First-principles data

| compound | symmetry | system | functional | result |
|---|---|---|---|---|
| Pb2ZrSnO6 | Pmm2 | - | hybrid DFT (HSE06) | distance from tin to the furthest atom in its first coordination sphere 2.107 Å |
| In$_5$Sn$_2$ | C2/m | ε_[100] = +0.5%, uniaxial | DFT (r2SCAN) | distance from tin to the furthest atom in its first coordination sphere 3.452 Å; average lateral strain -0.152 % |
| ordered SnPbSe$_{0.5}$Te$_{1.5}$ | Cmmm | external pressure of 3 GPa | DFT (r2SCAN) | distance from tin to the furthest atom in its first coordination sphere 3.192 Å; volumetric change -5.723 % |
| Sn$_3$Pb$_3$S$_2$Te$_4$ | Pm | ε_[100] = +1%, uniaxial | hybrid DFT (HSE06) | distance from tin to the furthest atom in its first coordination sphere 3.554 Å |
| Sn2S3Se | C2/m | -1% biaxial strain in the (001) plane | r2SCAN+D3(BJ) | distance from tin to the furthest atom in its first coordination sphere 2.686 Å; strain along the (001) plane normal 0.913 % |
| Sn3Ge2Si7 | Cm | +1.2% uniaxial strain along [001] | DFT (r2SCAN) | distance from tin to the furthest atom in its first coordination sphere 2.761 Å; average lateral strain -0.343 % |
| AuCu3Sn4 | C2/m | -1.6% biaxial strain in the (100) plane | DFT (r2SCAN) | distance from tin to the furthest atom in its first coordination sphere 2.792 Å; strain along the (100) plane normal 1.172 % |
| ordered Si$_{0.5}$Ge$_{0.375}$Sn$_{0.125}$ | Amm2 | external pressure of 1 GPa | hybrid DFT (HSE06) | distance from tin to the furthest atom in its first coordination sphere 2.530 Å; volumetric change -1.220 % |
| Sn$_4$Ge$_2$Se$_3$Te$_3$ | P2/m | +0.5% (001) biaxial strain | DFT (r2SCAN) | distance from tin to the furthest atom in its first coordination sphere 3.173 Å; strain along the (001) plane normal -0.454 % |
| Ba2SnTe3 | C2/c | at 4.5 GPa | hybrid DFT (HSE06) | distance from tin to the furthest atom in its first coordination sphere 3.175 Å; volumetric change -11.03 % |
| SrSn3Ti4O12 | Amm2 | at 8 GPa | DFT (r2SCAN) | distance from tin to the furthest atom in its first coordination sphere 2.405 Å; volumetric change -10.86 % |
| CdSn5Te6 | C2/m | +2% biaxial strain in the (001) plane | DFT (r2SCAN) | distance from tin to the furthest atom in its first coordination sphere 3.247 Å; strain along the (001) plane normal -2.084 % |